Calculations on H at an interstitial site in amorphous In-Ga-Zn oxide (In:Ga:Zn = 4:1:1 at. ratio) (Δμ = 0 relative to ½H2, EF = CBM, sample 3 with 174 atoms) with DD-PBE0 (remark: a learned potential made the glass; the activation energy is too high, to judge by measurements) yield a ΔEf(min) + ΔEm(long-range) for charge state +1 of 0.38 eV. Calculations on H interstitial in amorphous In-Zn-O (In:Zn = 5:1) (Δμ = 0 relative to ½H2, EF = CBM, sample 3 with 174 atoms) with hybrid DFT (HSE06) (remark: a learned potential made the glass; the activation energy is too high, to judge by measurements; corrected for the glass's own relaxation) yield a ΔEf(min) + ΔEm(long-range) for charge state +1 of -0.52 eV. With HSE06 (relaxed in HSE06), we obtain for vacant O site in amorphous In–Ga–Zn oxide (In:Ga:Zn = 2:1:3) (Δμ = 0 relative to ½O2, EF = CBM, sample 7 with 162 atoms) (remark: a learned potential made the glass; not checked against measurements) a ΔEf(min) + ΔEm(long-range) for charge state +2 of 3.70 eV. With hybrid DFT (HSE06), we obtain for oxygen vacancy in low-density amorphous InGaZnO4 (4.75 g/cm³) (Δμ = 0 relative to ½O2, EF = CBM, sample 4 with 168 atoms) (remark: a learned potential made the glass; not checked against measurements; corrected for the glass's own relaxation) a ΔEf(min) + ΔEm(long-range) for charge state +2 of 4.21 eV. Calculations on H at an interstitial site in amorphous In-Ga-Zn oxide (In:Ga:Zn = 1:4:1 at. ratio) (Δμ = 0 relative to ½H2, EF = CBM, sample 2 with 174 atoms) with HSE06 (relaxed in HSE06) (remark: a learned potential made the glass; the activation energy is too high, to judge by measurements) yield a ΔEf(min) + ΔEm(long-range) for charge state +1 of 0.92 eV. With HSE06 (relaxed in HSE06), we obtain for oxygen vacancy in amorphous Ga2O3 (Δμ = 0 relative to ½O2, EF = CBM, sample 5 with 180 atoms) (remark: a learned potential made the glass; not checked against measurements) a ΔEf(min) + ΔEm(long-range) for charge state +2 of 5.31 eV. Calculations on vacant O site in amorphous In–Ga–Zn oxide (In:Ga:Zn = 1:1:4) (Δμ = 0 relative to ½O2, EF = CBM, sample 3 with 156 atoms) with HISS (remark: a learned potential made the glass; not checked against measurements; the highest saddle's energy is only estimated) yield a ΔEf(min) + ΔEm(long-range) for charge state +2 of 5.00 eV. With DD-PBE0, we obtain for H interstitial in amorphous Ga-Zn-O (Ga:Zn = 1:1) (Δμ = 0 relative to ½H2, EF = CBM, sample 6 with 162 atoms) (remark: a learned potential made the glass; the activation energy is too high, to judge by measurements) a ΔEf(min) + ΔEm(long-range) for charge state +1 of 1.46 eV. With DD-PBE0, we obtain for O-site vacancy in 1:5 In:Zn amorphous oxide (cation atomic ratio) (Δμ = 0 relative to ½O2, EF = CBM, sample 5 with 150 atoms) (remark: a learned potential made the glass; not checked against measurements; the highest saddle's energy is only estimated) a ΔEf(min) + ΔEm(long-range) for charge state +2 of 4.22 eV. Calculations on an O vacancy in amorphous In-Zn oxide (In:Zn = 1:3) (mean over samples, Fermi level at the conduction band minimum, against ½O2) with DD-PBE0 (remark: a learned potential made the glass; not checked against measurements) yield a ΔEf(min) + ΔEm(long-range) for charge state +2 of 3.70 eV. Calculations on H interstitial in amorphous In-Zn-O (In:Zn = 1:2) (Δμ = 0 relative to ½H2, EF = CBM, sample 2 with 156 atoms) with DD-PBE0 (remark: a learned potential made the glass; the activation energy is too high, to judge by measurements; corrected for the glass's own relaxation) yield a ΔEf(min) + ΔEm(long-range) for charge state +1 of 0.27 eV. With HSE06 (relaxed in HSE06), we obtain for vacant O site in amorphous In–Ga–Zn oxide (In:Ga:Zn = 2:3:1) (Δμ = 0 relative to ½O2, EF = CBM, sample 6 with 174 atoms) (remark: a learned potential made the glass; not checked against measurements; a lower path may be missing) a ΔEf(min) + ΔEm(long-range) for charge state +2 of 3.94 eV. With HISS, we obtain for vacant O site in amorphous In–Ga–Zn oxide (In:Ga:Zn = 10:1:1) (Δμ = 0 relative to ½O2, EF = CBM, sample 5 with 177 atoms) (remark: a learned potential made the glass; not checked against measurements) a ΔEf(min) + ΔEm(long-range) for charge state +2 of 3.36 eV. Calculations on vacant O site in amorphous In–Ga–Zn oxide (In:Ga:Zn = 1:3:6) (Δμ = 0 relative to ½O2, EF = CBM, sample 6 with 154 atoms) with DFT (r2SCAN) (remark: a learned potential made the glass; not checked against measurements; corrected for the glass's own relaxation) yield a ΔEf(min) + ΔEm(long-range) for charge state +2 of 3.43 eV. Calculations on H interstitial in amorphous Ga-Zn-O (Ga:Zn = 2:1) (Δμ = 0 relative to ½H2, EF = CBM, sample 5 with 168 atoms) with DD-PBE0 (remark: a learned potential made the glass; the activation energy is too high, to judge by measurements) yield a ΔEf(min) + ΔEm(long-range) for charge state +1 of 1.56 eV. Calculations on H interstitial in amorphous In-Zn-O (In:Zn = 2:1) (sample average, EF set to the CBM, μ = ½E(H2)) with DD-PBE0 (remark: a learned potential made the glass; the activation energy is too high, to judge by measurements) yield a ΔEf(min) + ΔEm(long-range) for charge state +1 of 0.09 eV. Calculations on H at an interstitial site in amorphous In-Ga-Zn oxide (In:Ga:Zn = 2:1:1 at. ratio) (Δμ = 0 relative to ½H2, EF = CBM, sample 5 with 171 atoms) with hybrid DFT (HSE06) (remark: a learned potential made the glass; the activation energy is too high, to judge by measurements) yield a ΔEf(min) + ΔEm(long-range) for charge state +1 of 0.23 eV. With DFT (r2SCAN), we obtain for H interstitial in amorphous In-Ga-O (In:Ga = 2:1) (Δμ = 0 relative to ½H2, EF = CBM, sample 4 with 180 atoms) (remark: a learned potential made the glass; the activation energy is too high, to judge by measurements) a ΔEf(min) + ΔEm(long-range) for charge state +1 of -0.02 eV. With DD-PBE0, we obtain for interstitial H in amorphous In-Ga-Zn oxide (In:Ga:Zn = 5:1:6) (mean over samples, Fermi level at the conduction band minimum, against ½H2) (remark: a learned potential made the glass; the activation energy is too high, to judge by measurements) a ΔEf(min) + ΔEm(long-range) for charge state +1 of 0.30 eV. With hybrid DFT (HSE06), we obtain for H interstitial in amorphous Ga-Zn-O (Ga:Zn = 5:1) (Δμ = 0 relative to ½H2, EF = CBM, sample 4 with 174 atoms) (remark: a learned potential made the glass; the activation energy is too high, to judge by measurements) a ΔEf(min) + ΔEm(long-range) for charge state +1 of 1.21 eV. With HISS, we obtain for H interstitial in amorphous Ga-Zn-O (Ga:Zn = 1:2) (Δμ = 0 relative to ½H2, EF = CBM, sample 1 with 156 atoms) (remark: a learned potential made the glass; the activation energy is too high, to judge by measurements) a ΔEf(min) + ΔEm(long-range) for charge state +1 of 1.22 eV. With hybrid DFT (HSE06), we obtain for interstitial H in amorphous Ga-Zn oxide (Ga:Zn = 1:5) (150-atom sample no. 3, Fermi level at the conduction band minimum, against ½H2) (remark: a learned potential made the glass; the activation energy is too high, to judge by measurements) a ΔEf(min) + ΔEm(long-range) for charge state +1 of 0.38 eV. Calculations on vacant O site in amorphous In–Ga–Zn oxide (In:Ga:Zn = 1:1:2) (Δμ = 0 relative to ½O2, EF = CBM, sample 3 with 162 atoms) with DD-PBE0 (remark: a learned potential made the glass; not checked against measurements) yield a ΔEf(min) + ΔEm(long-range) for charge state +2 of 4.50 eV. With DD-PBE0, we obtain for interstitial H in amorphous In-Ga-Zn oxide (In:Ga:Zn = 2:2:1) (168-atom sample no. 1, Fermi level at the conduction band minimum, against ½H2) (remark: a learned potential made the glass; the activation energy is too high, to judge by measurements) a ΔEf(min) + ΔEm(long-range) for charge state +1 of 0.69 eV. Calculations on vacant O site in amorphous In–Ga–Zn oxide (In:Ga:Zn = 1:2:1) (Δμ = 0 relative to ½O2, EF = CBM, sample 2 with 171 atoms) with hybrid DFT (HSE06) (remark: a learned potential made the glass; not checked against measurements; corrected for the glass's own relaxation) yield a ΔEf(min) + ΔEm(long-range) for charge state +2 of 3.33 eV. With DFT (r2SCAN), we obtain for O-site vacancy in 1:1 In:Ga amorphous oxide (cation atomic ratio) (Δμ = 0 relative to ½O2, EF = CBM, sample 8 with 180 atoms) (remark: a learned potential made the glass; not checked against measurements) a ΔEf(min) + ΔEm(long-range) for charge state +2 of 3.37 eV. Calculations on O-site vacancy in 1:2 In:Ga amorphous oxide (cation atomic ratio) (Δμ = 0 relative to ½O2, EF = CBM, sample 3 with 180 atoms) with hybrid DFT (HSE06) (remark: a learned potential made the glass; not checked against measurements) yield a ΔEf(min) + ΔEm(long-range) for charge state +2 of 3.67 eV. With DD-PBE0, we obtain for H at an interstitial site in a-In2O3 (Δμ = 0 relative to ½H2, EF = CBM, sample 1 with 180 atoms) (remark: a learned potential made the glass; the activation energy is too high, to judge by measurements) a ΔEf(min) + ΔEm(long-range) for charge state +1 of -0.14 eV. With hybrid DFT (HSE06), we obtain for interstitial H in amorphous In-Ga-Zn oxide (In:Ga:Zn = 5:1:3) (168-atom sample no. 5, Fermi level at the conduction band minimum, against ½H2) (remark: a learned potential made the glass; the activation energy is too high, to judge by measurements) a ΔEf(min) + ΔEm(long-range) for charge state +1 of 0.02 eV. Calculations on H interstitial in amorphous In-Ga-O (In:Ga = 1:5) (Δμ = 0 relative to ½H2, EF = CBM, sample 5 with 180 atoms) with DFT (r2SCAN) (remark: a learned potential made the glass; the activation energy is too high, to judge by measurements) yield a ΔEf(min) + ΔEm(long-range) for charge state +1 of 0.65 eV.